{"compound": "intermetallic V8Mo (101)", "space_group": "I4/mmm", "system": "8.5 Å film", "method": "PET-MAD-S 1.6 (machine-learned potential)", "surface formation energy [J/m^2]": 2.9}
{"compound": "ordered Hf1.5Zr0.5Rh", "space_group": "P4/mmm", "system": "V_Rh (q = 0) center, 24-atom cell, from the pure elements", "method": "PBEsol", "E_form [eV]": 2.7}
{"compound": "intermetallic Hf2Ag5Au3", "space_group": "Amm2", "method": "SOGGA", "N(E) within ~0.4 eV of EF [states/eV per atom]": 0.475, "energy of mixing ΔE_mix (reference states: HfAu4 and HfAg4, both in space group I4/mmm) [meV per atom]": 0.226}
{"compound": "PtOF2", "space_group": "Pca21", "system": "2D form, 1 layer", "method": "rVV10", "ionization energy [eV]": 9.2}
{"compound": "intermetallic Rh6CuAl5 (010)", "space_group": "Cmmm", "system": "12.6 Å film", "method": "SOGGA", "remark": "doubtful: it includes the strain energy of another functional's geometry", "surface formation energy [J/m^2]": 2.5}
{"compound": "intermetallic LiW15", "space_group": "Cmmm", "system": "middle pair", "method": "HSE06", "remark": "doubtful: it includes the strain energy of another functional's geometry", "pair interaction energy E_int (negative values indicate attraction) [eV]": 0.315}
{"compound": "barium tungsten oxide (BaW4O12)", "space_group": "Im-3m", "system": "N_O center, 1 in 24", "method": "HSE03", "N(E) within ~0.4 eV of EF [states/eV per atom]": 0.128}
{"compound": "magnesium rhenium carbide (Mg15ReC24)", "space_group": "Cm", "method": "PBEsol", "remark": "doubtful", "maximum local spin moment [Bohr magnetons]": 0.029}
{"compound": "Ba4ZnAl", "space_group": "P4/mmm", "system": "neutral Al-on-Zn antisite, 24-atom cell", "method": "TM", "N(E) within ~0.4 eV of EF [states/eV per atom]": 0.965}
{"compound": "CsCl-type ScAg (110)", "system": "7.2 Å film", "method": "PBEsol", "N(E) within ~0.2 eV of EF [states/eV per atom]": 1.213}
{"compound": "HfZr2TiTe8", "space_group": "P2/m", "system": "Sb substituting for Te (next to 1 Ti and 2 Zr), 1 in 16", "method": "HSE06+D3(BJ)", "remark": "doubtful: it includes the strain energy of another functional's geometry", "substitution energy [eV]": 1.3}
{"compound": "chalcopyrite-type ZnSiP2", "system": "Ru_Si center, 1 in 10", "method": "r2SCAN", "a-axis length [Å]": 5.372, "c-axis length [Å]": 10.49, "average bond length at the dopant site (4 nearest neighbors) [Å]": 2.253, "lattice volume change on a per-atom basis [%]": 0.062}
{"compound": "monoclinic Ag2CO3", "system": "Sn_Ag center, 1 in 12", "method": "PBEsol", "substitution energy [eV]": -0.8}
{"compound": "intermetallic Hf2Sn (001)", "space_group": "I4/mmm", "system": "4.8 Å film", "method": "vdW-DF-C09", "calculated VBM–CBM gap [eV]": 0.0}
{"compound": "intermetallic RhCu7", "space_group": "Fm-3m", "system": "V_Cu (q = 0) center (next to 12 Cu), 32-atom cell", "method": "r2SCAN+SOC", "remark": "doubtful: the k-mesh, or the interpolation on it, may be too coarse", "N(E) within ~0.4 eV of EF [states/eV per atom]": 0.482}
{"compound": "ordered PdIn0.75Al0.25", "space_group": "P4/mmm", "system": "Pd_In (q = 0) center (next to 1 Al, 5 In and 8 Pd), 32-atom cell", "method": "PBEsol", "N(E) within ~0.4 eV of EF [states/eV per atom]": 0.363}